Computed values

Compound & Space group & Case & Theory & Result \\
\hline
orthorhombic KZr$_{8}$Ga$_{2}$Si$_{4}$As$_{2}$ & Cmmm & - & r²SCAN & γ (most stable face and termination) 0.35 J/m2; work function Φ for the most stable facet and termination 2.02 eV \\
Sc8Si5 & I4/mcm & element: Si & r²SCAN & γ (most stable face and termination) 1.18 J/m2; exposed Si fraction on the most stable surface (top view) 47 % \\
B2 LaMg & Pm-3m & - & r²SCAN & γ (most stable face and termination) 0.84 J/m2; work function Φ for the most stable facet and termination 3.27 eV \\
hexagonal Cs$_{4}$Ta$_{7}$Se$_{14}$ & P$\bar{6}$ & - & r²SCAN & γ (most stable face and termination) 0.19 J/m2; work function Φ for the most stable facet and termination 2.17 eV \\
orthorhombic TaSe$_{5}$ & Cmcm & - & r2SCAN+rVV10 & γ (most stable face and termination) 0.15 J/m2; work function Φ for the most stable facet and termination 4.38 eV \\
LaMgPd & P-62m & - & r2SCAN+rVV10 & γ (most stable face and termination) 1.02 J/m2 \\
BaMg2Pt & Cmcm & - & r2SCAN+rVV10 & γ (most stable face and termination) 0.36 J/m2; work function Φ for the most stable facet and termination 2.37 eV \\
tetragonal Y$_{7}$ThN$_{8}$ & P4/mmm & - & r²SCAN & γ (most stable face and termination) 1.02 J/m2; work function Φ for the most stable facet and termination 1.61 eV \\
rhombohedral La$_{4}$IrP$_{2}$F$_{2}$ & R$\bar{3}$m & - & r²SCAN & γ (most stable face and termination) 0.28 J/m2; work function Φ for the most stable facet and termination 2.54 eV \\
BaTh2W6Si6C3 & Cmmm & - & r²SCAN & γ (most stable face and termination) 0.72 J/m2 \\
hexagonal KGd$_{2}$H$_{2}$S$_{2}$ & P6$_{3}$/mmc & - & r²SCAN & γ (most stable face and termination) 0.41 J/m2; work function Φ for the most stable facet and termination 2.97 eV \\
monoclinic BaLaAu$_{3}$Zn & P2$_{1}$/m & - & r²SCAN & γ (most stable face and termination) 0.47 J/m2 \\
orthorhombic BaCu$_{11}$Al$_{2}$ & Ibam & - & r²SCAN & γ (most stable face and termination) 0.63 J/m2; work function Φ for the most stable facet and termination 2.09 eV \\
tetragonal Y$_{5}$Al$_{3}$C$_{4}$ & P4/mbm & - & r²SCAN & γ (most stable face and termination) 1.13 J/m2; work function Φ for the most stable facet and termination 3.07 eV \\
tetragonal CsLaRu$_{4}$As$_{4}$ & P4/mmm & - & PBEsol & γ (most stable face and termination) 0.15 J/m2; work function Φ for the most stable facet and termination 1.78 eV \\
tetragonal Ba$_{2}$Ta$_{5}$O$_{9}$ & P4/mmm & - & r²SCAN & γ (most stable face and termination) 0.74 J/m2; work function Φ for the most stable facet and termination 2.47 eV \\
orthorhombic Cs$_{2}$Ba$_{4}$Sc$_{20}$Hf$_{2}$Ge$_{6}$N$_{17}$ & Immm & - & r²SCAN & γ (most stable face and termination) 0.05 J/m2; work function Φ for the most stable facet and termination 1.16 eV \\
Ca2Y2HfCO2N2 & P4/nmm & - & r²SCAN & γ (most stable face and termination) 0.79 J/m2; work function Φ for the most stable facet and termination 1.40 eV \\
Cs2Zr7Ta2C6Bi4 & P-3 & - & r²SCAN & γ (most stable face and termination) 0.06 J/m2 \\
orthorhombic BaNi$_{2}$B$_{2}$ & Cmcm & - & PBEsol & γ (most stable face and termination) 0.39 J/m2; work function Φ for the most stable facet and termination 2.77 eV \\
tetragonal Ba$_{2}$Nb$_{4}$O$_{6}$N & I4/mmm & - & r²SCAN & γ (most stable face and termination) 0.56 J/m2; work function Φ for the most stable facet and termination 1.20 eV \\
trigonal Sc$_{2}$ThN$_{3}$ & P$\bar{3}$m1 & - & r²SCAN & γ (most stable face and termination) 0.96 J/m2; work function Φ for the most stable facet and termination 1.88 eV \\
tetragonal V$_{3}$Ni$_{10}$Cu$_{5}$Pb$_{2}$ & P$\bar{4}$m2 & - & r²SCAN & γ (most stable face and termination) 0.27 J/m2; work function Φ for the most stable facet and termination 4.12 eV \\
Ti3Cu2O & P4132 & - & r²SCAN & γ (most stable face and termination) 1.74 J/m2; work function Φ for the most stable facet and termination 3.66 eV \\
tetragonal CaTa$_{2}$Ru$_{3}$ & P4/mmm & - & r²SCAN & γ (most stable face and termination) 0.50 J/m2; work function Φ for the most stable facet and termination 3.20 eV \\
NaCo3O6 & C2/m & - & PBEsol & γ (most stable face and termination) 0.32 J/m2; work function Φ for the most stable facet and termination 7.34 eV \\
SrYSc4Ga2Si2S2 & Pmmn & - & r²SCAN & γ (most stable face and termination) 0.40 J/m2; work function Φ for the most stable facet and termination 1.48 eV \\
tetragonal CsPdCu$_{5}$P$_{2}$ & P4/mmm & - & r²SCAN & γ (most stable face and termination) 0.33 J/m2 \\
orthorhombic Ba$_{8}$La$_{4}$Cu$_{3}$O$_{6}$N$_{6}$ & Immm & - & r²SCAN & γ (most stable face and termination) 0.25 J/m2 \\
BaPd2Sn & P63/mmc & - & r²SCAN & γ (most stable face and termination) 0.64 J/m2; work function Φ for the most stable facet and termination 2.63 eV \\
rock salt hafnium mononitride & Fm$\bar{3}$m & - & r²SCAN & γ (most stable face and termination) 1.61 J/m2; work function Φ for the most stable facet and termination 2.10 eV \\
cubic Gd$_{3}$AlO & Pm$\bar{3}$m & - & r²SCAN & γ (most stable face and termination) 1.03 J/m2; work function Φ for the most stable facet and termination 2.81 eV \\